At the HSE06 level, the B(N)–H(i) pair in h-boron nitride (at the measured lattice, charge 0, spin 1/2, about Cs symmetry, nucleus: N with 3 B at 1.43 to 1.46 Å, 2.66 Å from the atom with the most spin, mean of 2 alike) shows a PAW-sphere p spin population of the atom of 0.013 electrons.

At the HSE06 level, Li(Ga) in monoclinic gallium(III) oxide (charge -1, spin 1/2, on the Ga site with 4 O at a mean 1.84 Å, about Cs symmetry, nucleus: O with 2 Ga at 1.78 to 1.84 Å and 1 Li at 1.83 Å, 2.94 Å from the atom with the most spin, mean of 2 alike) shows a PAW-sphere p spin population of the atom of 0.016 electrons.